Relaxed structures from a DFT study of SiH3CH3 adsorbed on Si-terminated IrSi(011) (axes b < a < c) precovered with 4.4 PF3 per nm²

They can include metastable forms and reference structures, such as a clean host or a free molecule. Learned potentials proposed many of the starting structures, and made any amorphous part.

A slab (CF21H6Ir48P7Si49), relaxed in rev-vdW-DF2 with the first 48 atoms held:
132
Lattice="13.176 0 0 -5.5698 11.9409 0 0 0 27.5" pbc="T T F"
Si 6.923 2.416 6
Si -0.296 2.818 6
Si 2.237 5.401 6
Si 8.194 5.803 6
Si -2.449 8.386 6
Si 3.507 8.788 6
Si 6.04 11.371 6
Si -1.179 11.774 6
Ir 0.398 0.6 6.788
Ir 4.62 2.107 6.788
Ir 8.888 3.585 6.788
Ir -0.066 5.092 6.788
Ir 4.201 6.571 6.788
Ir 8.423 8.078 6.788
Ir -0.485 9.556 6.788
Ir 3.737 11.063 6.788
Ir 6.696 0.194 7.05
Ir 10.963 1.672 7.05
Ir 2.009 3.179 7.05
Ir 6.277 4.657 7.05
Ir -2.677 6.164 7.05
Ir 1.59 7.643 7.05
Ir 5.812 9.15 7.05
Ir -3.096 10.628 7.05
Si 2.703 0.961 7.837
Si 8.66 1.364 7.837
Si 11.193 3.947 7.837
Si 3.973 4.349 7.837
Si 6.506 6.932 7.837
Si -0.713 7.334 7.837
Si 1.82 9.917 7.837
Si 7.777 10.319 7.837
Si 12.434 0.724 8.916
Si 5.215 1.126 8.916
Si 7.747 3.709 8.916
Si 0.528 4.111 8.916
Si 3.061 6.694 8.916
Si 9.018 7.096 8.916
Si -1.625 9.68 8.916
Si 4.331 10.082 8.916
Ir 10.131 0.415 9.704
Ir 1.222 1.894 9.704
Ir 5.444 3.401 9.704
Ir 9.712 4.879 9.704
Ir 0.758 6.386 9.704
Ir 5.025 7.864 9.704
Ir -3.929 9.371 9.704
Ir 0.339 10.849 9.704
Ir 3.3 0.001 9.896
Ir 7.541 1.505 9.905
Ir -1.379 2.986 9.902
Ir 2.847 4.493 9.911
Ir 7.1 5.966 9.901
Ir -1.837 7.465 9.903
Ir 2.421 8.95 9.902
Ir 6.65 10.451 9.9
Si 3.511 2.278 10.706
Si 9.473 2.679 10.766
Si -1.128 5.229 10.784
Si 4.782 5.664 10.787
Si 7.347 8.212 10.768
Si 0.105 8.625 10.757
Si 2.69 11.188 10.755
Si -4.614 11.652 10.77
Si 6.205 2.484 11.826
Si 8.547 5.148 11.843
Si -3.195 8.418 11.843
Si -0.8 11.049 11.827
Si 5.299 11.419 11.849
Si 0.083 2.142 11.876
Si 1.457 5.453 11.878
Si 3.878 8.096 11.866
Ir 6.888 0.243 12.467
Ir 10.948 1.883 12.508
Ir 6.285 4.859 12.536
Ir -2.508 6.231 12.521
Ir 1.58 7.832 12.528
Ir 5.995 9.215 12.521
Ir -3.115 10.814 12.473
Ir 2.154 3.264 12.571
Ir 4.212 1.301 12.739
Ir 8.29 2.818 13.229
Ir -0.505 4.297 13.2
Ir 3.654 5.84 13.183
Ir 8.028 7.282 13.21
Ir -1.035 8.86 13.189
Ir 3.333 10.248 13.197
Ir 7.454 11.838 13.17
Si 9.127 0.63 13.338
Si 4.444 3.57 13.312
Si 8.231 9.607 13.325
Si 0.994 10.024 13.333
Si 1.922 1.055 13.403
Si 10.301 4.046 13.366
Si -0.282 6.633 13.412
Si 5.683 7.03 13.399
P -1.616 9.454 15.23
P 7.469 2.576 15.276
P 3.2 5.701 15.341
P 8.497 6.781 15.299
P 3.434 9.762 15.347
P 6.95 11.768 15.323
P -0.461 3.893 15.369
F 6.826 1.198 15.699
F -1.09 10.879 15.669
F -3.083 9.604 15.813
F 11.083 0.151 15.901
F 6.314 3.486 15.858
F 8.193 5.366 15.928
F -3.207 6.899 15.858
F 11.674 2.905 16.04
F 1.804 6.058 15.987
F 2.416 8.726 15.978
F 0.826 3.4 16.129
F 3.415 4.314 16.083
F 4.739 9.237 16.054
F 7.195 10.43 16.132
H 2.926 1.375 16.17
F 0.167 0.758 16.297
F -0.787 5.134 16.293
F 4.113 6.544 16.317
F 3.109 10.944 16.341
F 7.786 7.644 16.411
F -1.001 8.642 16.436
F 8.484 2.705 16.473
Si 3.232 1.127 17.62
H 4.712 1.233 17.788
H -2.759 11.671 17.938
H 2.624 3.379 18.503
H 1.25 2.254 18.62
C 2.339 2.343 18.733
H 2.59 2.145 19.785

A slab (CF21H6Ir48P7Si49), relaxed in rev-vdW-DF2 with the first 48 atoms held:
132
Lattice="13.176 0 0 -5.5698 11.9409 0 0 0 27.5" pbc="T T F"
Si 6.923 2.416 6
Si -0.296 2.818 6
Si 2.237 5.401 6
Si 8.194 5.803 6
Si -2.449 8.386 6
Si 3.507 8.788 6
Si 6.04 11.371 6
Si -1.179 11.774 6
Ir 0.398 0.6 6.788
Ir 4.62 2.107 6.788
Ir 8.888 3.585 6.788
Ir -0.066 5.092 6.788
Ir 4.201 6.571 6.788
Ir 8.423 8.078 6.788
Ir -0.485 9.556 6.788
Ir 3.737 11.063 6.788
Ir 6.696 0.194 7.05
Ir 10.963 1.672 7.05
Ir 2.009 3.179 7.05
Ir 6.277 4.657 7.05
Ir -2.677 6.164 7.05
Ir 1.59 7.643 7.05
Ir 5.812 9.15 7.05
Ir -3.096 10.628 7.05
Si 2.703 0.961 7.837
Si 8.66 1.364 7.837
Si 11.193 3.947 7.837
Si 3.973 4.349 7.837
Si 6.506 6.932 7.837
Si -0.713 7.334 7.837
Si 1.82 9.917 7.837
Si 7.777 10.319 7.837
Si 12.434 0.724 8.916
Si 5.215 1.126 8.916
Si 7.747 3.709 8.916
Si 0.528 4.111 8.916
Si 3.061 6.694 8.916
Si 9.018 7.096 8.916
Si -1.625 9.68 8.916
Si 4.331 10.082 8.916
Ir 10.131 0.415 9.704
Ir 1.222 1.894 9.704
Ir 5.444 3.401 9.704
Ir 9.712 4.879 9.704
Ir 0.758 6.386 9.704
Ir 5.025 7.864 9.704
Ir -3.929 9.371 9.704
Ir 0.339 10.849 9.704
Ir 3.301 0.002 9.895
Ir 7.541 1.505 9.908
Ir -1.38 2.986 9.903
Ir 2.846 4.492 9.909
Ir 7.1 5.966 9.899
Ir -1.836 7.466 9.903
Ir 2.42 8.95 9.903
Ir 6.65 10.452 9.897
Si 3.514 2.277 10.709
Si 9.472 2.679 10.77
Si -1.127 5.228 10.781
Si 4.782 5.662 10.784
Si 7.349 8.211 10.764
Si 0.106 8.626 10.758
Si 2.687 11.19 10.758
Si -4.615 11.65 10.766
Si 6.202 2.486 11.831
Si 8.547 5.144 11.845
Si -3.204 8.412 11.843
Si -0.802 11.051 11.826
Si 5.299 11.422 11.85
Si 0.08 2.143 11.872
Si 1.461 5.456 11.879
Si 3.871 8.099 11.862
Ir 6.879 0.248 12.478
Ir 10.949 1.882 12.516
Ir 6.283 4.86 12.532
Ir -2.509 6.229 12.517
Ir 1.578 7.832 12.537
Ir 5.992 9.217 12.506
Ir -3.115 10.811 12.467
Ir 2.156 3.265 12.565
Ir 4.212 1.303 12.751
Ir 8.293 2.826 13.236
Ir -0.501 4.295 13.197
Ir 3.652 5.838 13.187
Ir 8.018 7.276 13.207
Ir -1.042 8.852 13.176
Ir 3.329 10.254 13.185
Ir 7.455 11.831 13.172
Si 9.125 0.633 13.328
Si 4.444 3.574 13.326
Si 8.227 9.602 13.32
Si 0.984 10.025 13.336
Si 1.917 1.051 13.376
Si 10.304 4.048 13.368
Si -0.282 6.628 13.409
Si 5.673 7.035 13.383
P -1.651 9.375 15.225
P 7.519 2.561 15.297
P 3.211 5.739 15.348
P 8.362 6.776 15.324
P 3.435 9.805 15.346
P 7.027 11.735 15.342
P -0.416 3.856 15.36
F -1.221 10.816 15.705
F 7.136 1.111 15.807
F 6.21 3.273 15.829
F -3.13 9.414 15.796
F 9.816 6.582 15.914
F 0.479 2.734 16.015
F 2.683 4.401 16.003
F 7.711 5.501 15.984
F 4.33 8.674 15.988
F 6.523 10.391 16.006
F 11.594 0.774 16.061
F 11.413 3.518 16.125
F 2.221 6.73 16.067
F 2.088 9.466 16.112
F 0.66 0.008 16.301
F 0.009 5.051 16.299
F 4.45 5.93 16.31
F 3.867 10.991 16.291
H 3.71 1.325 16.395
F 7.843 7.819 16.386
F -1.008 8.56 16.412
F 8.481 2.934 16.483
C 3.622 1.647 17.444
H 2.568 1.895 17.637
H 4.214 2.565 17.567
H 0.061 11.863 18.304
H -2.204 11.027 18.51
Si 4.221 0.307 18.615
H 4.167 0.793 20.026

A slab (CF21H6Ir48P7Si49), relaxed in rev-vdW-DF2 with the first 48 atoms held:
132
Lattice="13.176 0 0 -5.5698 11.9409 0 0 0 27.5" pbc="T T F"
Si 6.923 2.416 6
Si -0.296 2.818 6
Si 2.237 5.401 6
Si 8.194 5.803 6
Si -2.449 8.386 6
Si 3.507 8.788 6
Si 6.04 11.371 6
Si -1.179 11.774 6
Ir 0.398 0.6 6.788
Ir 4.62 2.107 6.788
Ir 8.888 3.585 6.788
Ir -0.066 5.092 6.788
Ir 4.201 6.571 6.788
Ir 8.423 8.078 6.788
Ir -0.485 9.556 6.788
Ir 3.737 11.063 6.788
Ir 6.696 0.194 7.05
Ir 10.963 1.672 7.05
Ir 2.009 3.179 7.05
Ir 6.277 4.657 7.05
Ir -2.677 6.164 7.05
Ir 1.59 7.643 7.05
Ir 5.812 9.15 7.05
Ir -3.096 10.628 7.05
Si 2.703 0.961 7.837
Si 8.66 1.364 7.837
Si 11.193 3.947 7.837
Si 3.973 4.349 7.837
Si 6.506 6.932 7.837
Si -0.713 7.334 7.837
Si 1.82 9.917 7.837
Si 7.777 10.319 7.837
Si 12.434 0.724 8.916
Si 5.215 1.126 8.916
Si 7.747 3.709 8.916
Si 0.528 4.111 8.916
Si 3.061 6.694 8.916
Si 9.018 7.096 8.916
Si -1.625 9.68 8.916
Si 4.331 10.082 8.916
Ir 10.131 0.415 9.704
Ir 1.222 1.894 9.704
Ir 5.444 3.401 9.704
Ir 9.712 4.879 9.704
Ir 0.758 6.386 9.704
Ir 5.025 7.864 9.704
Ir -3.929 9.371 9.704
Ir 0.339 10.849 9.704
Ir 3.31 0.002 9.911
Ir 7.529 1.5 9.902
Ir -1.382 2.992 9.905
Ir 2.847 4.479 9.901
Ir 7.102 5.967 9.9
Ir -1.839 7.475 9.902
Ir 2.414 8.954 9.903
Ir 6.654 10.454 9.896
Si -4.548 11.608 10.706
Si 3.553 2.25 10.787
Si 9.444 2.69 10.755
Si -1.135 5.239 10.766
Si 4.778 5.652 10.768
Si 7.382 8.207 10.77
Si 0.087 8.651 10.783
Si 2.644 11.204 10.757
Si 0.07 2.196 11.826
Si 8.55 5.152 11.849
Si 1.494 5.444 11.843
Si 3.852 8.126 11.843
Si 5.223 11.409 11.827
Si 6.139 2.459 11.866
Si -3.222 8.444 11.876
Si -0.802 11.089 11.878
Ir 6.871 0.265 12.527
Ir 10.927 1.867 12.467
Ir 2.188 3.272 12.536
Ir 6.259 4.851 12.521
Ir -2.48 6.24 12.508
Ir 1.579 7.824 12.52
Ir 5.989 9.212 12.473
Ir -3.081 10.795 12.571
Ir 7.446 11.83 12.739
Ir 4.19 1.303 13.183
Ir 8.32 2.874 13.197
Ir -0.509 4.227 13.23
Ir 3.647 5.876 13.21
Ir 8.019 7.282 13.171
Ir -1.02 8.822 13.2
Ir 3.338 10.27 13.189
Si 9.106 0.66 13.333
Si 1.799 1.059 13.312
Si 10.331 4.06 13.338
Si 5.669 7.043 13.325
Si 4.41 3.644 13.399
Si -0.246 6.568 13.366
Si 8.191 9.651 13.404
Si 1.002 10.011 13.411
P 4.118 9.992 15.231
P 4.255 0.831 15.34
P 7.836 2.76 15.347
P -0.383 3.381 15.276
P 2.998 6.085 15.3
P 8.17 6.794 15.323
P -1.406 8.691 15.37
F 11.81 2.222 15.702
F 5.187 11.07 15.674
F 4.873 8.725 15.813
F 0.927 2.711 15.857
F 1.855 5.201 15.932
F 9.071 5.629 15.9
F 2.471 7.465 15.86
F 7.327 1.4 15.977
F -1.86 7.33 16.04
F -0.401 11.658 15.987
F 2.908 0.44 16.082
F 6.807 3.72 16.053
F 6.853 6.45 16.132
F -2.397 9.648 16.129
H 8.057 10.692 16.169
F 4.633 2.015 16.318
F 9.043 2.966 16.342
F 8.665 7.934 16.298
F -0.143 8.921 16.294
F 4.085 5.816 16.41
F 3.12 10.204 16.435
F -0.687 4.357 16.473
Si 7.702 10.876 17.616
H 12.736 0.32 17.773
H 6.618 9.902 17.942
H -3.179 11.296 18.497
H -3.608 9.574 18.627
C -3.993 10.597 18.732
H -4.28 10.747 19.783

A slab (CF21H6Ir48P7Si49), relaxed in rev-vdW-DF2 with the first 48 atoms held:
132
Lattice="13.176 0 0 -5.5698 11.9409 0 0 0 27.5" pbc="T T F"
Si 6.923 2.416 6
Si -0.296 2.818 6
Si 2.237 5.401 6
Si 8.194 5.803 6
Si -2.449 8.386 6
Si 3.507 8.788 6
Si 6.04 11.371 6
Si -1.179 11.774 6
Ir 0.398 0.6 6.788
Ir 4.62 2.107 6.788
Ir 8.888 3.585 6.788
Ir -0.066 5.092 6.788
Ir 4.201 6.571 6.788
Ir 8.423 8.078 6.788
Ir -0.485 9.556 6.788
Ir 3.737 11.063 6.788
Ir 6.696 0.194 7.05
Ir 10.963 1.672 7.05
Ir 2.009 3.179 7.05
Ir 6.277 4.657 7.05
Ir -2.677 6.164 7.05
Ir 1.59 7.643 7.05
Ir 5.812 9.15 7.05
Ir -3.096 10.628 7.05
Si 2.703 0.961 7.837
Si 8.66 1.364 7.837
Si 11.193 3.947 7.837
Si 3.973 4.349 7.837
Si 6.506 6.932 7.837
Si -0.713 7.334 7.837
Si 1.82 9.917 7.837
Si 7.777 10.319 7.837
Si 12.434 0.724 8.916
Si 5.215 1.126 8.916
Si 7.747 3.709 8.916
Si 0.528 4.111 8.916
Si 3.061 6.694 8.916
Si 9.018 7.096 8.916
Si -1.625 9.68 8.916
Si 4.331 10.082 8.916
Ir 10.131 0.415 9.704
Ir 1.222 1.894 9.704
Ir 5.444 3.401 9.704
Ir 9.712 4.879 9.704
Ir 0.758 6.386 9.704
Ir 5.025 7.864 9.704
Ir -3.929 9.371 9.704
Ir 0.339 10.849 9.704
Ir 7.533 1.496 9.897
Ir -1.386 2.987 9.895
Ir 2.854 4.49 9.908
Ir 7.109 5.971 9.903
Ir -1.84 7.477 9.91
Ir 2.414 8.951 9.899
Ir 6.653 10.451 9.903
Ir -2.267 11.935 9.904
Si -1.173 5.262 10.709
Si 3.57 2.234 10.758
Si 9.445 2.694 10.766
Si 4.786 5.664 10.769
Si 7.362 8.214 10.781
Si 0.094 8.648 10.783
Si 2.663 11.196 10.764
Si -4.581 11.611 10.76
Si 0.081 2.095 11.827
Si 6.18 2.465 11.849
Si 1.515 5.47 11.83
Si 3.862 8.129 11.845
Si 5.286 11.398 11.843
Si 8.57 5.127 11.871
Si -3.225 8.442 11.879
Si -0.817 11.085 11.862
Ir 6.875 0.26 12.504
Ir 10.944 1.855 12.469
Ir 2.192 3.233 12.478
Ir 6.263 4.866 12.514
Ir 1.596 7.846 12.528
Ir 5.982 9.215 12.518
Ir -3.109 10.818 12.537
Ir -2.531 6.249 12.566
Ir -0.475 4.288 12.752
Ir 4.211 1.298 13.188
Ir 8.336 2.873 13.169
Ir 3.609 5.813 13.231
Ir 7.99 7.279 13.198
Ir -1.034 8.823 13.189
Ir 3.331 10.26 13.206
Ir 7.447 11.836 13.179
Si 9.111 0.645 13.32
Si 1.866 1.071 13.336
Si 4.438 3.619 13.328
Si -0.242 6.559 13.323
Si 10.406 4.035 13.38
Si 5.621 7.033 13.368
Si 8.209 9.613 13.409
Si 0.986 10.02 13.381
P 12.411 0.397 15.234
P 4.303 0.845 15.349
P 7.885 2.774 15.333
P 2.836 5.556 15.291
P 3.664 9.76 15.325
P 8.085 6.832 15.36
P -1.465 8.719 15.352
F -0.327 1.823 15.743
F 10.928 0.442 15.8
F 2.464 4.103 15.804
F 1.519 6.259 15.817
F 5.114 9.548 15.919
F 7.367 1.431 15.987
F 6.879 3.756 16.043
F 8.981 5.706 16.007
F -1.978 7.375 16.01
F 2.994 8.495 15.986
F -0.372 11.657 15.994
F 2.951 0.496 16.103
F 6.741 6.496 16.13
F -2.459 9.7 16.078
F 4.72 2.03 16.302
F 9.112 2.978 16.309
F 8.519 8.024 16.3
F -0.223 8.918 16.309
H -0.577 4.5 16.367
F 3.155 10.812 16.384
F 7.469 11.495 16.411
F 3.794 5.94 16.477
H 11.409 3.674 17.401
C -0.965 4.426 17.394
H -1.406 5.396 17.664
H 1.032 2.66 18.215
Si 0.396 3.956 18.601
H 1.46 5.005 18.635
H -0.161 3.814 19.979

A slab (F21Ir48P7Si48), relaxed in rev-vdW-DF2 with the first 48 atoms held:
124
Lattice="13.176 0 0 -5.5698 11.9409 0 0 0 27.5" pbc="T T F"
Si 6.923 2.416 6
Si -0.296 2.818 6
Si 2.237 5.401 6
Si 8.194 5.803 6
Si -2.449 8.386 6
Si 3.507 8.788 6
Si 6.04 11.371 6
Si -1.179 11.774 6
Ir 0.398 0.6 6.788
Ir 4.62 2.107 6.788
Ir 8.888 3.585 6.788
Ir -0.066 5.092 6.788
Ir 4.201 6.571 6.788
Ir 8.423 8.078 6.788
Ir -0.485 9.556 6.788
Ir 3.737 11.063 6.788
Ir 6.696 0.194 7.05
Ir 10.963 1.672 7.05
Ir 2.009 3.179 7.05
Ir 6.277 4.657 7.05
Ir -2.677 6.164 7.05
Ir 1.59 7.643 7.05
Ir 5.812 9.15 7.05
Ir -3.096 10.628 7.05
Si 2.703 0.961 7.837
Si 8.66 1.364 7.837
Si 11.193 3.947 7.837
Si 3.973 4.349 7.837
Si 6.506 6.932 7.837
Si -0.713 7.334 7.837
Si 1.82 9.917 7.837
Si 7.777 10.319 7.837
Si 12.434 0.724 8.916
Si 5.215 1.126 8.916
Si 7.747 3.709 8.916
Si 0.528 4.111 8.916
Si 3.061 6.694 8.916
Si 9.018 7.096 8.916
Si -1.625 9.68 8.916
Si 4.331 10.082 8.916
Ir 10.131 0.415 9.704
Ir 1.222 1.894 9.704
Ir 5.444 3.401 9.704
Ir 9.712 4.879 9.704
Ir 0.758 6.386 9.704
Ir 5.025 7.864 9.704
Ir -3.929 9.371 9.704
Ir 0.339 10.849 9.704
Ir 7.533 1.496 9.897
Ir -1.386 2.987 9.895
Ir 2.855 4.49 9.908
Ir 7.11 5.971 9.903
Ir -1.84 7.478 9.91
Ir 2.415 8.951 9.899
Ir 6.653 10.451 9.904
Ir -2.267 11.935 9.904
Si -1.173 5.263 10.707
Si 3.571 2.234 10.758
Si 9.445 2.694 10.765
Si 4.786 5.664 10.771
Si 7.362 8.215 10.782
Si 0.094 8.648 10.783
Si 2.664 11.196 10.764
Si -4.581 11.61 10.763
Si 0.082 2.094 11.827
Si 6.181 2.466 11.849
Si 1.517 5.47 11.83
Si 3.863 8.129 11.846
Si 5.29 11.399 11.844
Si 8.569 5.128 11.871
Si -3.226 8.445 11.881
Si -0.819 11.083 11.862
Ir 6.875 0.26 12.502
Ir 10.944 1.854 12.468
Ir 2.194 3.233 12.477
Ir 6.263 4.867 12.516
Ir 1.597 7.845 12.527
Ir 5.982 9.217 12.521
Ir -3.11 10.82 12.542
Ir -2.531 6.251 12.564
Ir -0.476 4.287 12.747
Ir 4.212 1.297 13.187
Ir 8.337 2.874 13.168
Ir 3.608 5.811 13.237
Ir 7.989 7.282 13.196
Ir -1.034 8.821 13.191
Ir 3.33 10.26 13.207
Ir 7.449 11.844 13.191
Si 9.11 0.645 13.318
Si 1.867 1.074 13.342
Si 4.439 3.618 13.328
Si -0.242 6.558 13.32
Si 10.406 4.036 13.373
Si 5.619 7.034 13.37
Si 8.206 9.617 13.413
Si 0.985 10.019 13.378
P 12.399 0.425 15.239
P 4.322 0.837 15.344
P 7.903 2.778 15.337
P 2.834 5.544 15.298
P 3.654 9.755 15.326
P 8.09 6.836 15.357
P -1.452 8.705 15.358
F -0.376 1.865 15.745
F 10.914 0.434 15.797
F 2.494 4.088 15.82
F 1.506 6.222 15.824
F 5.101 9.532 15.924
F 7.395 1.434 15.997
F 8.988 5.71 16.001
F -1.948 7.355 16.018
F 2.972 8.492 15.98
F -0.347 11.647 15.979
F 2.977 0.482 16.108
F 6.897 3.757 16.052
F 6.748 6.501 16.133
F -2.447 9.679 16.091
F 4.745 2.018 16.299
F 9.137 2.99 16.3
F 8.529 8.027 16.295
F -0.204 8.914 16.304
F 3.147 10.806 16.385
F 7.474 11.545 16.423
F 3.786 5.952 16.482
